Calculated properties

According to AM05, La2CoNiSe6 in R-3 has a formation energy of -1.04 eV per atom.